We ran PBEsol+DMFT on orthorhombic CoNi3Al3 [Imm2] and found that its largest lasting moment of a d shell in the paramagnet is 0.710 μB, its largest instantaneous moment of a d shell is 1.516 μB and its mass enhancement of the quasiparticles is 1.865.

When orthorhombic MgPdAu6 [Fmmm] is calculated with PET-OMAD-S (machine-learned potential), the shear modulus (Hill average) is 35.01 GPa, the Young's modulus (Hill average) is 97.55 GPa, the Poisson's ratio (Hill average) is 0.393, the longitudinal speed of sound in a polycrystal is 3.474 km/s, the transverse speed of sound in a polycrystal is 1.458 km/s and the elastic Debye temperature is 192.7 K.

When the (110) surface of tetragonal Ru2PtNiAl4 [P4mm] (10.6 Å film) is calculated with DFT (PBEsol), the work function is 4.88 eV.

We ran hybrid DFT (HSE06) on a neutral Ge-on-Rh antisite in LaRh2GaGe [I4mm] (25-atom cell) and found that its density of states within about 0.4 eV of the Fermi level is 0.431 states/eV per atom.